DFT results

1. Al5AsSb4 (R3m, No. 160), uniaxially strained by +3% along [1-100]: PET-OMat-S (machine-learned potential) (remark: without LO-TO splitting) top optical phonon 345 cm-1